Within PBEsol+D3(BJ)-ATM, CIN (Pmmn) is found to have an energy of formation of 0.42 eV/atom. Experimentally, CIN (R3m) has a formation enthalpy of 38.3 kcal/mol (298 K, alkaline hydrolysis calorimetry).
Within PBEsol, Ba3NiNb2O9 (P-3m1) (-1.5% uniaxial strain along [11-20]) is found to have a calculated band gap of 1.31 eV.